Simulation summary

[r²SCAN + SOC] SeS in C2, free carriers (electrons): absolute Seebeck coefficient S(T = 600 K) at doping level N = 1e+18 cm⁻³ = -700 uV/K, absolute Seebeck coefficient S(T = 600 K) at doping level N = 1e+19 cm⁻³ = -502 uV/K, absolute Seebeck coefficient S(T = 600 K) at doping level N = 1e+20 cm⁻³ = -308 uV/K, absolute Seebeck coefficient S(T = 600 K) at doping level N = 1e+21 cm⁻³ = -135 uV/K
[HSE06 + SOC] MgCdTe2 in P-4m2, holes: absolute Seebeck coefficient S(T = 600 K) at doping level N = 1e+18 cm⁻³ = 601 uV/K, absolute Seebeck coefficient S(T = 600 K) at doping level N = 1e+19 cm⁻³ = 404 uV/K, absolute Seebeck coefficient S(T = 600 K) at doping level N = 1e+20 cm⁻³ = 215 uV/K, absolute Seebeck coefficient S(T = 600 K) at doping level N = 1e+21 cm⁻³ = 78 uV/K
[HSE06 + SOC] SrSn₂F₆ in C2/c, hole-type charge carriers: absolute Seebeck coefficient S(T = 600 K) at doping level N = 1e+18 cm⁻³ = 752 uV/K, absolute Seebeck coefficient S(T = 600 K) at doping level N = 1e+19 cm⁻³ = 554 uV/K, absolute Seebeck coefficient S(T = 600 K) at doping level N = 1e+20 cm⁻³ = 355 uV/K, absolute Seebeck coefficient S(T = 600 K) at doping level N = 1e+21 cm⁻³ = 155 uV/K
[r²SCAN + SOC] Sb2F7 in P21/m, holes: absolute Seebeck coefficient S(T = 600 K) at doping level N = 1e+18 cm⁻³ = 713 uV/K, absolute Seebeck coefficient S(T = 600 K) at doping level N = 1e+19 cm⁻³ = 515 uV/K, absolute Seebeck coefficient S(T = 600 K) at doping level N = 1e+20 cm⁻³ = 319 uV/K, absolute Seebeck coefficient S(T = 600 K) at doping level N = 1e+21 cm⁻³ = 143 uV/K